an isolated pair of neutral K and Hf atoms, lowest electronic state found, relative to the separate atoms
functional: scalar-relativistic ωB97M-V
remark: not checked against measurements
interaction potential at an internuclear distance of 0.3 Å: 7896.2 eV
interaction potential at an internuclear distance of 0.35 Å: 5264.5 eV
interaction potential at an internuclear distance of 0.4 Å: 3627.2 eV
interaction potential at an internuclear distance of 0.45 Å: 2538.9 eV
interaction potential at an internuclear distance of 0.5 Å: 1812.9 eV
interaction potential at an internuclear distance of 0.6 Å: 993.6 eV

wurtzite AlN with B on 6.25% of the cation sites, stress-free, one quasi-random Al45B3N48 cell, single domain
functional: r2SCAN+rVV10
remark: this method missed its lab check
piezoelectric charge constant d33: 4.7 pm/V
piezoelectric charge constant d31: -1.9 pm/V
piezoelectric charge constant d15: -2.0 pm/V
effective d33,f of a film clamped by its substrate, along c: 3.61 pm/V

monoclinic ZrO2 [P21/c], interstitial H next to interstitial H, charge +1, spin 1/2, about C1 symmetry, nucleus: Zr with 7 O at 2.07 to 2.27 Å, 3.25 Å from the atom with the most spin
functional: DD-PBE0 on HSE06 geometries
remark: hardly checked against measurements for such a metal; this charge is never the stable one; the orbital term is left out, and may be large; the isotropic part lacks core polarization
Zr-91 spin-dipolar hyperfine constant A_dip (A∥ = A_iso + 2A_dip): -5.76 MHz

monoclinic HfO2 [P21/c], C on O's site, on the O site with 3 Hf neighbours at a mean 2.08 Å, net spin 1 μB at charge +3 and 0 μB at charge +2
functional: HISS + one-dimensional multiphonon theory with HSE06 coupling
remark: it has rearranged away from the named sites; one charge is never the lowest (negative U); the spin is unsure; other routes probably dominate; such values missed their lab check badly, and real capture can be far faster
electron capture cross-section σn at 300 K via direct multiphonon emission, defect charge q = +3 before capture: 1.6e-20 cm²